Calculated properties

Ti3Nb (P6_3/mmc) | r²SCAN | bare intraband plasma frequency ħω_p 4.14 eV | minimum unscreened plasma energy over polarizations 4.03 eV | energy of the lowest plasmon mode 9.91 eV | quasi-static Q_LSPR (−ε1/ε2) at 633 nm 0.02 | solar absorptance αs (opaque) 37 % | T_lum (film thickness 10 nm) 16 %
Ta3Nb3Ir2 (Pmm2) | r²SCAN | bare intraband plasma frequency ħω_p 3.98 eV | solar absorptance αs (opaque) 35 % | T_lum (film thickness 10 nm) 11 % | mean interband ε″ (800–2500 nm) 57
LaRhGa2Al4 (P4/mmm) | r²SCAN | bare intraband plasma frequency ħω_p 4.68 eV | minimum unscreened plasma energy over polarizations 4.06 eV | energy of the lowest plasmon mode 14.75 eV | quasi-static Q_LSPR (−ε1/ε2) at 633 nm 0.07 | solar absorptance αs (opaque) 41 % | T_lum (film thickness 10 nm) 26 %
CaPtGaSn (Cmc2_1) | r²SCAN | bare intraband plasma frequency ħω_p 4.49 eV | minimum unscreened plasma energy over polarizations 3.95 eV | energy of the lowest plasmon mode 13.51 eV | quasi-static Q_LSPR (−ε1/ε2) at 633 nm 0.09 | solar absorptance αs (opaque) 43 % | T_lum (film thickness 10 nm) 31 %
AlTi4N3 (P6_3/mmc) | r²SCAN | bare intraband plasma frequency ħω_p 1.68 eV | energy of the lowest plasmon mode 13.58 eV | quasi-static Q_LSPR (−ε1/ε2) at 633 nm 0.35 | solar absorptance αs (opaque) 39 % | T_lum (film thickness 10 nm) 22 % | spectral extent of optical hyperbolicity 0.00 eV
Th3B2C3 (P2/m) | r²SCAN | bare intraband plasma frequency ħω_p 3.46 eV | minimum unscreened plasma energy over polarizations 2.16 eV | energy of the lowest plasmon mode 14.42 eV | solar absorptance αs (opaque) 53 % | T_lum (film thickness 10 nm) 38 % | spectral extent of optical hyperbolicity 0.00 eV
IrPt2Zn4 (Cmmm) | r²SCAN | bare intraband plasma frequency ħω_p 4.68 eV | minimum unscreened plasma energy over polarizations 3.58 eV | energy of the lowest plasmon mode 13.70 eV | quasi-static Q_LSPR (−ε1/ε2) at 633 nm 0.46 | solar absorptance αs (opaque) 35 % | T_lum (film thickness 10 nm) 27 %
Nb6PdAu (Cmmm) | r²SCAN | bare intraband plasma frequency ħω_p 4.80 eV | energy of the lowest plasmon mode 13.13 eV | quasi-static Q_LSPR (−ε1/ε2) at 633 nm 0.58 | solar absorptance αs (opaque) 31 % | T_lum (film thickness 10 nm) 16 % | spectral extent of optical hyperbolicity 0.00 eV